Simulation summary

amorphous InGaZnO4 (cooled at 270 K/ps), O atom (bonded to 2 Ga and 2 Zn; 3.85 Å from the defect) at interstitial H (charge +1; as a hydroxyl; nearest metals Ga at 2.3 Å, Zn at 2.5 Å, Zn at 2.6 Å, Ga at 2.6 Å and Zn at 2.8 Å) by DFT (r2SCAN) (remark: such values missed their lab check; a learned potential made the glass; includes a lasting rearrangement of the glass) → oxygen-17 quadrupolar coupling C_Q -1.97 MHz, electric-field-gradient (EFG) asymmetry η 0.10